DFT results

rev-vdW-DF2 run on atomic Si adsorbed on Si-terminated Mo3Si(110) precovered with 14.8 Si per nm², surface cell area 1.35 nm² (remark: the layer has a lower arrangement that the search missed) finished: shortest bond from adsorbate Si to surface Si = 2.41 Å